Simulation summary

amorphous SiO2 with 2.1 OSiMe3 and 2.1 OH per nm², etch step (*O)3Si(OSi(CH3)3) + HF(g) + NH3(g) → (*O)2SiF(OSi(CH3)3) + *OH + NH3(g) (HF breaking the Si-O back bond, with NH3 as the proton's relay), at the Si that starts bonded to O at 1.59, O at 1.61, O at 1.65 and O at 1.65 Å, whose 1.61 Å bond breaks, 1.45 nm² cell by HSE06-D3(BJ)//r²SCAN+rVV10 with a ωB97M-V cluster correction (remark: r2SCAN+rVV10 missed its lab check on barriers; one patch of a glass that a learned potential made; one site of one small amorphous model) => E_act (adsorbed reactants → TS) 0.86 eV, transition state energy ETS referenced to the free reactants -0.45 eV, transition-state energy relative to the adsorbed products 0.24 eV
Ge(001)-(2×1):H surface, apart from the reacting sites, reaction BCl2* + H* → BCl* + HCl(g) (elimination from an adsorbed fragment; the group's Cl leaves with the other site's H, and its B atom bonds to that site) at neighbouring atoms of two dimers in one row (Ge-BCl2 and Ge-H), slab model with a 2.56 nm² lateral cell by ωB97M-V//r²SCAN+rVV10 (remark: not checked against measurements; a higher saddle may lie on the way) => Ea 3.19 eV, barrier for the back reaction of the adsorbed products 0.84 eV